Simulation summary

When Ta(i) in Si (charge +2, 3 unpaired electrons) is calculated with PBEsol, the Ta self-force constant (same in all directions) is 15.7 eV/Å².